1. zinc-blende InP (F-43m), interstitial H, charge 0, spin 1/2, about C3v symmetry, nucleus: In with 4 P at 2.54 to 2.57 Å and 1 H at 2.77 Å, 4.22 Å from the atom with the most spin, mean of 3 alike: r2SCAN on HSE06 geometries (remark: this charge is never the stable one) Voronoi spin population of the atom 0.017 electrons
2. bare wurtzite ZnO(10-10), ordered monolayer of the carboxylic acid C3H6O2 (R-COOH → RCOO* + H*, R = ethyl, H* on a surface anion), 4.47 molecules per nm², 3 per cell: BEEF-vdW on rev-vdW-DF2 geometries (remark: this kind of calculation missed its lab check; such changes were mostly too negative) work function change upon coating (vacuum level shift, no band bending) -0.38 eV
3. amorphous 5:1:6 indium-gallium-zinc oxide, In atom (neighbours O at 2.08, 2.10, 2.18 and 2.35 Å; H at 1.78 Å; nearest metal Zn at 3.07 Å; 1.78 Å from the defect) at an O vacancy with one H 2.7 Å away (charge 0; as H on metal; the missing O was bonded to 2 In and 2 Zn; the metals nearest to the vacant site are In at 2.0 Å, Zn at 2.0 Å, In at 2.2 Å, Zn at 2.7 Å and Ga at 3.6 Å): LAK on r2SCAN geometries (remark: a learned potential made the glass; this form is never the stable one in HSE06) atomic s spin population ρs in the PAW sphere -0.005 electrons, p-electron spin moment of the atom within its PAW sphere 0.003 electrons, d-orbital spin population in the atom's PAW sphere 0.008 electrons
4. the aqueous equilibrium [Sn(H3SiO4)(OH)3(H2O)2] ⇌ [Sn(H3SiO4)(OH)4(H2O)]⁻ + H⁺, ligand, in any protonation state: silicate: r2SCAN-D4/SMD//B3LYP-D4 with 12 explicit outer waters (remark: the same calculation in ωB97M-V/SMD missed its lab check; the method's mean absolute error on like measurements is 2.6 log units) pKa value at 25 °C 3.1
5. Mo3Si (Pm-3n), B trapped at a vacancy of Mo, B next to 2 Si and 6 Mo: r²SCAN (remark: not checked against measurements) Eb of interstitial B to the vacancy (no ZPE, Eb > 0 for attraction) 3.33 eV, Eb of interstitial B to the vacancy (with ZPE, Eb > 0 for attraction) 3.37 eV
6. NO surface species on a Ni2Al3(10-11) slab with aluminum termination: rev-vdW-DF2 (remark: this method missed its lab check on binding energies) Gibbs adsorption energy within the harmonic approximation at 200 °C and 10 Pa -2.89 eV, Gibbs adsorption energy within the harmonic approximation at 300 °C and 10 Pa -2.63 eV, Gibbs adsorption energy within the harmonic approximation at 400 °C and 10 Pa -2.37 eV
7. monoclinic (P21/c) HfO2 with Ca on 6.25% of the cation sites and Ta on 12.5% of the cation sites, stress-free, one quasi-random Hf26Ta4Ca2O64 cell: r²SCAN mean static dielectric constant at fixed strain 18.5, lowest principal clamped static permittivity ε^S 15.1, intermediate principal component of the static permittivity tensor (clamped) 19.4, largest principal static dielectric constant at fixed strain 21.2
8. a-Ga-Zn-O (cation ratio Ga:Zn = 5:1), Ga atom (bonded to 5 O; 3.91 Å from the defect) at an O vacancy with one H 3.9 Å away (charge +1; as H on metal; the missing O was bonded to 3 Ga; the metals nearest to the vacant site are Ga at 1.8 Å, Ga at 2.1 Å, Ga at 2.4 Å, Ga at 2.9 Å and Ga at 3.2 Å): HSE06 on r2SCAN geometries (remark: such values missed their lab check; a learned potential made the glass; the sign means little, as η is near 1) ⁷¹Ga NMR quadrupolar coupling parameter C_Q -20.0 MHz